Task: estimate the r²SCAN with HSE06 band edges result for the PdBi2/AlN(0001) interface (remark: this method failed its lab check).
Answer: electron barrier 2.35 eV and hole barrier 3.26 eV

Task: estimate the r²SCAN with HSE06 band edges result for the YAu/diamond(111) interface (remark: this method failed its lab check).
Answer: electron barrier 4.26 eV and hole barrier 1.04 eV

Task: estimate the r²SCAN+rVV10 with HSE06 band edges result for Co(0001) on Sr-ended SrHfO3(101) (orthorhombic perovskite structure).
Answer: electron barrier 2.20 eV

Q: What does r²SCAN+rVV10 with HSE06 band edges give for P63/mmc Cr2AlC(10-10) on R3m BaTiO3(11-20) (remark: this method failed a lab check: a barrier's change between two metals on one substrate)?
A: The electron barrier is 0.22 eV and the hole barrier is 3.44 eV.